First-principles data

Within r²SCAN + T-matrix and Boltzmann transport, Ag on In's site in ZnInGaO4 (R3m) (ordered model, neutral, 2 unpaired electrons, averaged over directions) (remark: this method missed its lab check; leaves out scattering by the defect's spin or reorientation; the change in the bonds probably reaches beyond the atoms calculated; the real, disordered material conducts heat much less well) is found to have a defect concentration at which κ_latt(300 K) is 10% below its defect-free value of 2.5e+20 cm⁻³.